Task: estimate the PBEsol result for perovskite-type RbNbO3 [Amm2] (-4.5% biaxial strain in the (001) plane).
Answer: maximum distance from O to its first-shell neighbors 1.933 angstrom and out-of-plane strain ε_⊥ for the (001) orientation 3.605 %

Task: estimate the PBEsol result for Ba2TiSnO6 [Amm2] (+1.6% uniaxial strain along [001]).
Answer: maximum distance from O to its first-shell neighbors 2.078 angstrom and average transverse strain -0.279 %

Task: estimate the PBE result for ZrTiO4 [P21/m] (at 10 GPa).
Answer: maximum distance from O to its first-shell neighbors 2.119 angstrom and volume change -6.093 %

Q: What does PBEsol give for HfZrO4 [Pc] (-0.5% biaxial strain in the (001) plane)?
A: The maximum distance from O to its first-shell neighbors is 2.245 angstrom and the out-of-plane strain ε_⊥ for the (001) orientation is 0.332 %.

Q: What does r2SCAN give for brookite titanium dioxide?
A: The maximum distance from O to its first-shell neighbors is 2.053 angstrom.

Task: estimate the r2SCAN result for hafnium oxide [#12] ((100) plane strained biaxially by +1.6%).
Answer: maximum distance from O to its first-shell neighbors 2.239 angstrom and out-of-plane strain ε_⊥ for the (100) orientation -1.615 %

Task: estimate the PBEsol result for TaNbO4 [#65] (P = 9 GPa).
Answer: maximum distance from O to its first-shell neighbors 2.049 angstrom and volume change -3.163 %

Q: What does r2SCAN give for Zr2TiGeO8 [#8] (P = 5 GPa)?
A: The maximum distance from O to its first-shell neighbors is 2.172 angstrom and the volume change is -2.966 %.